When a single C adatom on bare GaN(10-10) is calculated with transition-state theory on HSE06//r2SCAN+rVV10 with r2SCAN+rVV10's prefactor (remark: the same calculation in r2SCAN+rVV10 missed its lab check on barriers; the adatom is metastable, as it's lower once it enters or rearranges the surface; the prefactor is assumed, and may be tenfold off), the rate per path of hopping in the easiest direction (25 °C) is 1.2e-37 s⁻¹, the rate per path of hopping in the easiest direction (100 °C) is 1.1e-27 s⁻¹, the rate per path of hopping in the easiest direction (250 °C) is 2.9e-16 s⁻¹ and the rate per path of hopping in the easiest direction (400 °C) is 6.1e-10 s⁻¹.
When Mg at an interstitial site (Mg_i) in rutile TiO2 is calculated with HSE06, the distance from the Mg atom to its nearest neighbour, O (charge +2) is 1.87 Å and the distance from the Mg atom to its nearest neighbour, O (charge +1) is 1.87 Å.
When HfSi2 (space group Cmcm, no. 63) (off-stoichiometric, +0.2 at.% Si) is calculated with r2SCAN + dilute-defect thermodynamics (remark: this method missed its lab check on diffusion in compounds), the effective activation energy at 300 °C of diffusion by the Si vacancy, formation plus migration (along c) is 1.30 eV, the effective activation energy at 300 °C of diffusion by the Hf antisite-vacancy pair, formation plus migration (along c) is 6.68 eV and the effective activation energy at 300 °C of diffusion by the Si interstitial, formation plus migration (along c) is 4.06 eV.
When an isolated [110] wire in vacuum, 0.98 nm in diameter, of RuAl (space group Pm-3m, no. 221) (modeled as a periodic Al12Ru12 cell of 24 atoms) is calculated with PBEsol on rescaled r2SCAN geometries (remark: this method missed its lab check on elements' work functions), the work function is 4.48 eV.